{"formula": "Zr7P4O8", "sg": "P-1", "case": "+1.5% uniaxial strain along [010], other dimensions held", "xc": "DFT-r2SCAN", "theoretical band gap [eV]": 0.85}
{"formula": "ordered WS₀.₂₅Se₁.₇₅", "sg": "Pm", "case": "+0.5% biaxial strain in the (001) plane", "xc": "DFT (LDA)", "remark": "doubtful: the k-points may have missed a band edge, or a crossing of bands", "theoretical band gap [eV]": 0.82}